DFT results

r²SCAN run on LiPa3O8 [Pm-3m], gap: HSE06, wavelength: 589, thickness: 500 finished: computed Kane energy of the transition across the least direct gap = 0.00 eV
r²SCAN run on LaMgBePN4 [P1], gap: HSE06, wavelength: 589, thickness: 500 finished: computed Kane energy of the transition across the least direct gap = 0.04 eV
r²SCAN run on wurtzite BP [P63mc], gap: HSE06, wavelength: 589, thickness: 500 finished: computed Kane energy of the transition across the least direct gap = 0.89 eV
r²SCAN run on Ba7SrPb6Ti2O24 [R32], gap: HSE06, wavelength: 589, thickness: 500 finished: computed Kane energy of the transition across the least direct gap = 0.00 eV
r²SCAN run on Ba2CaB2N4 [R-3m], gap: HSE06, wavelength: 589, thickness: 500 finished: computed Kane energy of the transition across the least direct gap = 0.00 eV
r2SCAN+U run on Li15CuNi4(PO4)8 [P1], gap: HSE06, wavelength: 589, thickness: 500 finished: computed Kane energy of the transition across the least direct gap = 0.02 eV
r²SCAN run on Sr6Ti4IrNbV12O48 [P-1], gap: G0W0, wavelength: 589, thickness: 500 finished: computed Kane energy of the transition across the least direct gap = 0.00 eV